DFT results

Within PBEsol, BaTiV2O8 [P-3m1, No. 164] (remark: without LO-TO splitting) is found to have a top zone-centre optical mode of 972 cm-1.
Within PBEsol, InAl4P3As2 [I-4m2] is found to have a mean atomic volume of 22.3 A^3/atom.
Within r²SCAN, Hg2As3P [Pc, No. 7] is found to have a volumetric mass density of 6.877 g/cm3, a mean nearest-neighbour distance of 2.427 angstrom, a unit-cell edge length a of 5.457 angstrom, a b lattice parameter of 10.24 angstrom, a c of 7.863 angstrom and a conventional unit-cell parameter β of 133.8 deg.
CGe4Si [P3m1, No. 156] was studied in MGGAC, where its near-Fermi-level density of states (DOS, window half-width ≈ 0.2 eV) equals 0.059 states/eV per atom.
Within PBEsol, TaZr2TiN4 [Cmmm, No. 65] is found to have a near-Fermi-level density of states (DOS, window half-width ≈ 0.2 eV) of 0.399 states/eV per atom, a Voigt–Reuss–Hill shear modulus of 172.3 GPa, a VRH-averaged elastic modulus E of 431.0 GPa, a ν_H of 0.251, an isotropic aggregate V_P of 7.627 km/s and a v_t (polycrystal) of 4.397 km/s.
ScGa2AlN4 [I-4, No. 82] was studied in M06-HF, where its calculated direct band gap equals 9.793 eV.
TbSF [P4/nmm, No. 129] was studied in PBEsol, where its ΔH_f equals -3.01 eV atom⁻¹.
In3Al2AsN2P2 [Cm, No. 8] was studied in PBEsol, where its mean atomic volume equals 19.1 A^3/atom.
In3Ni2 [Immm] was studied in r²SCAN, where its frequency of the lowest Γ-point optical mode (negative values denote imaginary frequencies) equals 21.24 cm-1.
Within HSE06, In3Al3PSb5 [P3m1] (on the lattice of In3Al3PAs5) is found to have a calculated energy gap of 0.43 eV.
Within HSE06, SrTiSi2O7 [Cmcm, No. 63] (+0.75% uniaxial strain along [001]) is found to have a calculated direct band gap of 5.884 eV, an E_strain of 0.572 meV atom⁻¹ and a σ (uniaxial, tension positive) of 1.949 GPa.
Within PET-OMAD-S (machine-learned potential), CaCd2La [Fm-3m, No. 225] is found to have a mean atomic volume of 28.2 A^3/atom.
Within HSE06, Cu2Sn [P-3m1, No. 164] is found to have a mean atomic volume of 16.1 A^3/atom.
Mg3HfTi2Ir3Al3 [Imm2, No. 44] was studied in PBEsol, where its v_t (polycrystal) equals 2.844 km/s and its elastic-constant Debye temperature T_D equals 380.9 K.
Within PET-MAD-S 1.6 (machine-learned potential), ScHf2N3 [Immm] is found to have a ΔH_f of -2.08 eV atom⁻¹.
In3Al2NAs4 [R3m, No. 160] was studied in r²SCAN, where its volumetric mass density equals 5.043 g/cm3, its mean nearest-neighbour distance equals 2.410 angstrom, its unit-cell edge length a equals 4.038 angstrom, its c equals 49.82 angstrom and its ⟨d⟩ from the N site to its 4 NNs equals 2.335 angstrom.
Sc2PdAg [Immm, No. 71] was studied in HSE06, where its calculated energy gap equals 0.00 eV.
Within HSE06, Ba3In2O6 [I4/mmm] (+3% shear strain between [110] and [001]) (remark: without LO-TO splitting) is found to have a top zone-centre optical mode of 577 cm-1.
BaTa2O6 [P-31m, No. 162] (+3% biaxial strain in the (11-20) plane, other dimensions held) was studied in LDA, where its calculated energy gap equals 4.10 eV. Measurements on unstrained BaTa2O6 (orthorhombic) find a band gap of 4.1 eV.
Ca2MgSi3 [R-3m] was studied in HSE06, where its ΔH_f equals -0.26 eV atom⁻¹.
Within evGW@r²SCAN, SnHf2SiO8 [Cmmm, No. 65] (on the lattice of SnGe2SiO8) is found to have a calculated direct band gap of 5.181 eV.
Within PBEsol, MgVGe [P4/nmm, No. 129] is found to have an intrinsic resistivity at 300 K of 39.9 μΩ cm.
Ca2PtSe [R-3m, No. 166] was studied in r²SCAN, where its frequency of the lowest Γ-point optical mode (negative values denote imaginary frequencies) equals 89.61 cm-1, its κ_l,avg (300 K) equals 2.434 W m⁻¹ K⁻¹, its 300 K lattice thermal conductivity (LTC) transverse to the c axis equals 2.340 W m⁻¹ K⁻¹, its phonon thermal conductivity along the c-axis at 300 K equals 2.621 W m⁻¹ K⁻¹ and its orientation-averaged phonon thermal conductivity at 300 K for isotopically pure material equals 2.456 W m⁻¹ K⁻¹.
BaSrAgBi [F-43m, No. 216] (at 6 GPa) was studied in PBEsol, where its calculated energy gap equals 0.00 eV.